[ωB97X-D3(BJ)] vapor-phase conversion of Ti(CH3)2Br2 and Al(CH3)3 into Ti(CH3)3Br and Al(CH3)2Br by exchange of ligands: length of the first reactant's titanium–bromine bond undergoing reaction = 2.34 Å, Mayer bond order of the first reactant's reacting titanium–bromine bond = 1.10, net charge on the Ti atom in reactant 1 by Hirshfeld partitioning = 0.43 e, r(Al-C) for the reacting bond of reactant 2 = 1.96 Å, Mayer bond order of the second reactant's reacting aluminum–carbon bond = 1.05, aluminum partial charge in reactant 2 (Hirshfeld scheme) = 0.59 e